Calculated properties

formula	method	remark	result
non-crystalline Ge0.4Te0.42Se0.18	r2SCAN with HSE06's shift	a learned potential made the glass	refractive index at 1550 nm 4.121
non-crystalline SiAlOxNy (Si:Al = 93:7, O:N = 66:34)	r2SCAN+rVV10	a learned potential made the glass	density 2.589 g/cm³; Young's modulus 130 GPa; mean coordination of the cations 3.96; mean bond length 1.681 Å; formation energy -2.22 eV/atom
non-crystalline In0.15As0.37Se0.48	r2SCAN+rVV10	a learned potential made the glass	density 4.924 g/cm³; Young's modulus 23.8 GPa; mean coordination 3.00; mean bond length 2.562 Å; formation energy -0.197 eV/atom
non-crystalline SiCaOxNy (Si:Ca = 78:22, O:N = 75:25)	r2SCAN+rVV10	a learned potential made the glass	density 2.718 g/cm³; Young's modulus 107 GPa; mean coordination of the cations 4.44; mean bond length 1.894 Å; formation energy -2.55 eV/atom
amorphous In58Sn21Zn21 oxide	r2SCAN with HSE06's shift	a learned potential made the glass	refractive index at 633 nm 2.124
non-crystalline Zr0.79Hf0.21Ox	r²SCAN	a learned potential made the glass	static dielectric constant 23.1
non-crystalline Si-H (43 at.% H, balance Si, mass density 2.019 g cm⁻³)	r2SCAN with HSE06's shift	a learned potential made the glass; this method failed a lab check: refractive index	refractive index at 633 nm 3.258
non-crystalline Ge0.28Te0.23Se0.49	r2SCAN+rVV10	a learned potential made the glass	density 4.578 g/cm³; Young's modulus 16.5 GPa; mean coordination 2.58; mean bond length 2.465 Å; formation energy -0.116 eV/atom
a-Fe0.54Co0.28Si0.06B0.12	r²SCAN	a learned potential made the glass	density 7.576 g/cm³; mean coordination 12.3; mean bond length 2.503 Å; formation energy -0.000490 eV/atom
non-crystalline Ge0.295As0.2Se0.505	HSE	a learned potential made the glass	calculated gap without tail states 1.97 eV
amorphous Ge39As22Te39	r²SCAN	a learned potential made the glass	static dielectric constant 26.0
amorphous Hf73Si27 oxynitride with 48% N	r2SCAN+rVV10	a learned potential made the glass	density 8.311 g/cm³; Young's modulus 150 GPa; mean coordination of the cations 5.47; mean bond length 2.060 Å; formation energy -2.52 eV/atom
non-crystalline AlYLaOxNy (Al:Y:La = 64:19:17, O:N = 50:50)	r²SCAN	a learned potential made the glass	static dielectric constant 14.7
amorphous As21Ge20P15Te44	r2SCAN+rVV10	a learned potential made the glass	density 5.057 g/cm³; Young's modulus 25.1 GPa; mean coordination 2.81; mean bond length 2.564 Å; formation energy 0.102 eV/atom
non-crystalline Ge0.22Si0.06Te0.439Se0.281	HSE	a learned potential made the glass	calculated gap without tail states 1.64 eV
a-Fe0.6Co0.26P0.14	r²SCAN	a learned potential made the glass	density 7.572 g/cm³; mean coordination 12.4; mean bond length 2.556 Å; formation energy -0.0664 eV/atom
non-crystalline Al0.76Y0.24O1.5	r²SCAN	a learned potential made the glass	static dielectric constant 11.3
amorphous As35Ge23Se42	r2SCAN+rVV10	a learned potential made the glass	density 4.430 g/cm³; Young's modulus 20.2 GPa; mean coordination 2.82; mean bond length 2.433 Å; formation energy -0.0638 eV/atom
non-crystalline HfLaScOxNy (Hf:La:Sc = 51:29:20, O:N = 81:19)	r2SCAN with HSE06's shift	a learned potential made the glass	calculated Tauc gap 3.85 eV; refractive index at 633 nm 2.211
a-Fe0.63Cr0.05Ta0.05B0.27	r²SCAN	a learned potential made the glass	density 7.949 g/cm³; mean coordination 12.0; mean bond length 2.460 Å; formation energy 0.00297 eV/atom
non-crystalline Sn0.62Ga0.27Al0.06Zn0.05O1.785	r2SCAN+rVV10	a learned potential made the glass	density 6.155 g/cm³; Young's modulus 134 GPa; mean coordination of the cations 5.44; mean bond length 2.017 Å; formation energy -1.88 eV/atom
non-crystalline Zr0.84Si0.11Sr0.05O1.95	r2SCAN with HSE06's shift	a learned potential made the glass	calculated Tauc gap 5.24 eV; refractive index at 633 nm 2.090
non-crystalline AlLuZrOxNy (Al:Lu:Zr = 76:16:8, O:N = 50:50)	r²SCAN	a learned potential made the glass	static dielectric constant 12.7
non-crystalline SiMgOxNy (Si:Mg = 95:5, O:N = 49:51)	r²SCAN	a learned potential made the glass	static dielectric constant 6.65